{"formula": "CoLi4N2", "sg": "Immm, #71", "xc": "optB86b-vdW", "average DOS within approximately ±0.2 eV of the Fermi level [states/eV per atom]": 0.549, "spin polarization around the Fermi energy [%]": 17.18, "maximum spin magnetic moment on a single atom [μB]": 1.526}
{"formula": "Hg3Pb2S2Te3", "sg": "Imm2, #44", "case": "at a pressure of 6 GPa", "xc": "GAM", "computed energy band gap [eV]": 0.00}